| Crystal | Space group | Case | Method | Remark | Result |
|---|---|---|---|---|---|
| Zr2MoCu | P4/mmm | (110) surface, 4.7 Å film | MGGAC | - | DOS within ~0.2 eV of EF 0.811 states/eV per atom |
| Sc3Ru2Au | P4/mmm, #123 | - | r2SCAN meta-GGA | - | atomic volume 17 Å^3/atom |
| MnRhNiGa | F-43m, #216 | Ga_Ni (q = 0) center, vs. pure elements, 32 atoms/cell | r2SCAN meta-GGA | - | E_f 1.2 eV |
| BaRuSbO6 | P312, #149 | Ru_i (q = 0) center, vs. pure elements, 27 atoms/cell | DFT (PBEsol) | - | E_f 2.2 eV |
| BaAg5Zn2 | Immm | (010) surface, 11.4 Å film | HSE06 hybrid DFT | - | work function 3.5 eV |
| NbSe2Cl2 | P-1, #2 | nanosheet, 1 ML | r2SCAN+D3(BJ) | - | cleavage energy Ecl 0.3 J/m^2 |
| W2Se3Te | Pm, #6 | - | HSE06+D3(BJ) | doubtful: it includes the strain energy of another functional's geometry | formation energy from the elements -0.4 eV atom⁻¹ |
| PdCo3SiGe3 | Cm, #8 | - | DFT (PBEsol) | - | atomic volume 13 Å^3/atom |
| Ta2Co3Cu3 | Cm, #8 | (010) surface plane, film 3.6 angstroms in thickness | HSE06 hybrid DFT | - | calculated E_gap 0.0 eV |
| Ni3In | P6_3/mmc, #194 | Sn_Ni center, sublattice concentration 1/18 | DFT (PBEsol) | doubtful | total magnetic moment per cell 0.000 Bohr magnetons |
| Pd7Cu4Ga | P-3m1, #164 | (10-10) surface plane, film 7.3 angstroms in thickness | rev-vdW-DF2 | doubtful: it includes the strain energy of another functional's geometry | surface energy γ 1.8 J/m^2 |
| Rb2CaZnF6 | Fm-3m, #225 | - | r2SCANh | - | calculated widest DOS gap near the Fermi level EF 7.474 eV; calculated energy of the lowest unoccupied state relative to the highest occupied state 7.474 eV |
| Co5Pt2 | C2/m | (100) surface, 8.0 Å film | DFT (PBEsol) | doubtful | spin polarization P close to the Fermi level -71.53 % |
| Zr6C2NSe3 | C2/m | I substituting for Se (site 1 of 2), 1 in 9 | MACE-MPA-0 (machine-learned potential) | - | substitutional energy 2.5 eV |
| strontium nitride fluoride (Sr2NF) | Fd-3m, #227 | (001) surface plane, film 13.2 angstroms in thickness | r2SCAN+D4 | - | CBM depth below vacuum 1.3 eV |
| CaMo6Te6 | P-6, #174 | V_Te (q = 0) center (site 1 of 2), vs. pure elements, 26 atoms/cell | revTPSS | doubtful: it includes the strain energy of another functional's geometry | E_f 2.8 eV |